compound	space group	case	method	remark	result
CaYZn2Ga2 intermetallic	P-3m1	+2% biaxial strain in (0001), no Poisson relaxation	r2SCAN-L	-	electronic density of states near the Fermi level (within about 0.2 eV) 0.394 states/eV per atom
Zr5Ru4Co intermetallic	P4/mmm	external pressure of 3 GPa	r2SCAN	-	length of lattice vector a 3.237 Å; c lattice constant 16.00 Å; mass per unit volume 9.105 g/cm3; mean distance to the closest neighbouring atom 2.786 Å; shortest Zr–X distance (X in the first shell) 2.751 Å; longest Zr bond length in the first coordination shell 3.237 Å
CaBi3Fe3TiO12	R3	-	MACE-MPA-0 (machine-learned potential)	without LO-TO splitting	highest phonon wavenumber at q = 0 (without LO–TO splitting) 686 cm^-1
MgMn7S4Se4	P3m1	-	HSE06	not the ground state	largest single-site spin moment (m_max) 4.557 μ_B
SrSnS3 (strontium tin sulfide)	Pm-3m	-	LDA	-	V/N 24.0 Å^3/atom
ordered PdSe0.5S1.5	P2_1	-2.4% biaxial strain in (001), no Poisson relaxation	HSE06	-	calculated smallest direct gap 1.641 eV
pyrochlore yttrium zirconate	-	+3.6% [001] uniaxial strain	HSE06	-	calculated E_g 4.43 eV
Sc3Pt2Ga intermetallic	Immm	(010)-plane biaxial strain: +1%	r2SCAN	-	V/N 18.9 Å^3/atom
Co2PdPtNi8 intermetallic	C2/m	-	LDA	-	total magnetic moment per atom 0.76 μB per atom
Mn16GaGe (manganese gallium germanide)	C2/m	-	PET-OMat-S (machine-learned potential)	-	V/N 11.2 Å^3/atom
Bi2GaSbTe6	P1	-	rVV10	doubtful: the cells may differ in a second way, such as a distortion that only some of them made, so their differences needn't come from the stated change	calculated E_g 0.24 eV
CaLa2Zn6 intermetallic	P6/mmm	+1.5% [0001] uniaxial strain	r2SCAN	-	V/N 22.6 Å^3/atom